Task: estimate the DFT (PBEsol) result for an Al_Cd center (site 2 of 4) in Cd4ZnS3Se2 (R3m) (8.33% Al substitution).
Answer: length of lattice vector a 4.127 Å, cell parameter along the c axis 50.54 Å, mean distance between the dopant and its 4 nearest neighbours 2.303 Å and lattice volume change on a per-atom basis -0.495 %

Task: estimate the r²SCAN+rVV10 result for Pb4HfZrSn2O12 (Amm2) (remark: doubtful: it includes the strain energy of another functional's geometry).
Answer: alloy formation enthalpy from the Pmm2 parent compounds Pb2ZrSnO6 and Pb2HfSnO6 0.076 meV/atom

Q: What does rev-vdW-DF2 give for a neutral Se_Te center in In2Ga2Se3Te (P1) (32-atom supercell, +1% in-plane biaxial strain, (100)-oriented in the ordered crystal's frame, pure-element reservoirs) (remark: doubtful: it includes the strain energy of another functional's geometry)?
A: The defect formation energy is -0.45 eV.

Q: What does HSE06@PBE give for a neutral V_Sn center in SnSi2O6 (C2) (supercell of 36 atoms)?
A: The calculated occupied-unoccupied gap is 2.670 eV, the total spin moment ms of the cell is 4 μ_B and the highest spin moment of any atom is 0.481 μ_B.

Q: What does DFT (PBEsol) give for the (110) surface of zinc-blende ZnS (F-43m) (17.1 Å film)?
A: The γ_surf is 0.54 J/m².

Q: What does DFT (PBEsol) give for a neutral O_i center in C15 CaAl2 (Fd-3m) (supercell of 24 atoms)?
A: The N(E) within ~0.4 eV of EF is 0.474 states/eV per atom.

Q: What does DFT (PBEsol) give for L12 LaTl3 (Pm-3m)?
A: The N(E) within ~0.4 eV of EF is 0.414 states/eV per atom.

Task: estimate the DFT (PBE) result for In2Sb2SeTe5 (Cm).
Answer: shortest interatomic distance 2.701 Å